r²SCAN+rVV10 gives a film of I4/mcm Ba3SiO5 (001) on Pca2_1 ZrO2 (100) a work of separation of 1.31 J/m^2, a shortest nearest-neighbor distance across the interface of 1.95 Å and an interfacial dipole shift of -3.67 eV.
r²SCAN+rVV10 predicts that a film of Pnma NiGe (101) on F-43m CdSe (110) (remark: this method failed a lab check: work of separation) has a work of separation of 1.21 J/m^2.